PW91 gives In2PSb [R3m, no. 160] a G_Hill of 22.63 GPa, a VRH Young's modulus of 58.17 GPa, a c11 of 77.84 GPa, a c12 of 29.95 GPa, a c13 of 25.75 GPa and a c33 of 88.19 GPa.

MACE-MPA-0 (machine-learned potential) gives Al2As3In2Sb [Amm2, no. 38] a G_Hill of 24.43 GPa, a VRH Young's modulus of 64.10 GPa, a maximum zone-centre phonon frequency ω_max of the modelled cell of 318.0 cm-1, a ν_H of 0.312, an empirically estimated Vickers hardness of 3.689 GPa and a longitudinal sound velocity v_l (polycrystalline) of 4.358 km/s.

SevenNet-l3i5 (machine-learned potential) gives Al2NbO12Pb4Ta [I4/mmm, no. 139] a G_Hill of 92.74 GPa, a VRH Young's modulus of 235.0 GPa, a maximum zone-centre phonon frequency ω_max of the modelled cell of 886.5 cm-1 and a mixing energy relative to Pb2AlTaO6 and Pb2AlNbO6 in the P4/mmm structure of -0.085 meV/atom.

GFN1-xTB (tight binding) predicts that InGa5P3As3 [P31m] has a G_Hill of 32.79 GPa, a VRH Young's modulus of 84.31 GPa, a maximum zone-centre phonon frequency ω_max of the modelled cell of 324.4 cm-1, a mixing energy relative to In2PAs and Ga2PAs in the P3m1 structure of -93.89 meV/atom, a ν_H of 0.285 and an empirically estimated Vickers hardness of 4.952 GPa.

EAM (force field) predicts that Co4Fe6NiPt [C2/m, no. 12] (remark: doubtful: it relaxed to a cell whose proportions differ from the given one's by over 8%) has a G_Hill of 70.02 GPa, a VRH Young's modulus of 188.0 GPa and a maximum zone-centre phonon frequency ω_max of the modelled cell of 321.1 cm-1.

PET-OMAD-S (machine-learned potential) gives Cr2Li3NaO8 [C2/m, no. 12] a G_Hill of 21.68 GPa, a VRH Young's modulus of 56.67 GPa, a maximum zone-centre phonon frequency ω_max of the modelled cell of 950.3 cm-1 and a mixing energy relative to Na2CrO4 and Li2CrO4 in the Cmcm structure of 2.611 meV/atom.

PET-MAD-S 1.6 (machine-learned potential) gives Al3InP2Sb2 [Cm, no. 8] a G_Hill of 32.03 GPa, a VRH Young's modulus of 81.62 GPa, a maximum zone-centre phonon frequency ω_max of the modelled cell of 416.2 cm-1, a mixing energy relative to In2PSb and Al2PSb in the Cm structure of 13.70 meV/atom, a ν_H of 0.274 and an empirically estimated Vickers hardness of 4.837 GPa.

PET-OMat-S (machine-learned potential) predicts that Zr3Si3N8 [R-3m] has a G_Hill of 59.34 GPa, a VRH Young's modulus of 162.7 GPa, a c11 of 285.4 GPa, a c12 of 183.2 GPa, a c13 of 138.6 GPa and a c33 of 405.6 GPa.